Computed values

Within a mean-field microkinetic model on rev-vdW-DF2 (worse than guessing on published processes), thermal ALD of Ni on Ni(111) from Ni(tmeda)Cl2, then chd (doses: 10 Pa for 2 s then 100 Pa for 10 s, with 5 s purges, chd: 1,3-cyclohexadiene, tmeda: tetramethylethylenediamine) (remark: this model missed its lab check; the model has no sink for the precursor's carbon, so any that stays limits growth; no growth of Ni, with solid C favoured; that may be false, as this functional puts deposition too far uphill) is found to have a net Ni deposition per ALD cycle at 400 °C of 0.15 atoms/nm².